Simulation summary

Compound	Symmetry	Case	Functional	Remark	Result
NbAlO4	P21212	-	GW (G0W0 from r2SCAN)	-	calculated band gap 3.9 eV
Sn4Cu2NbZr	Cmm2	P4mm-type ordering	DFT-PBEsol	-	calculated band gap 0.0 eV
Fe5Ge2	Ibam	(001) in-plane biaxial strain of +2%	DFT-r2SCAN	doubtful: it relaxed to a cell whose proportions differ from the given one's by over 8%	DOS near EF (about ±0.4 eV) 0.581 states/eV per atom; spin polarization near EF -41.39 %; highest spin moment of any atom 2.860 μ_B; elastic strain energy 8.469 meV atom⁻¹; mean in-plane stress (negative in compression) 5.107 GPa
Ta6FeAl2	P-62m	-	SOGGA	-	DOS near EF (about ±0.2 eV) 0.646 states/eV per atom
MnCs2F6	P-3m1	-	TASK	-	total magnetic moment per atom 0.3 Bohr magnetons per atom
ZrHf4N4	I4/m	(001) in-plane biaxial strain of -1.5%	PET-MAD-S 1.6 (machine-learned potential)	-	elastic strain energy 9.610 meV atom⁻¹; mean in-plane stress (negative in compression) -8.170 GPa
Sr3Au2Sn3Pb	P1	P1 order with 50% unlike pairs	PET-OMAD-S (machine-learned potential)	-	polycrystalline shear modulus in the Voigt-Reuss-Hill approximation 21.40 GPa; Young's modulus (Voigt–Reuss–Hill average) 55.32 GPa; frequency of the highest optical mode at Γ in the computed cell 168.1 cm^-1; relative energy vs. the Cm ordering with 33% heteroatomic pairs -4.239 meV atom⁻¹; Poisson's ratio from the Hill-averaged bulk and shear moduli 0.292; vL (polycrystal) 3.022 km/s
27H-SiC	P3m1	+0.5% uniaxial strain along [11-20]	MACE-MPA-0 (machine-learned potential)	-	elastic strain energy 0.333 meV atom⁻¹; uniaxial stress (tension positive) 2.019 GPa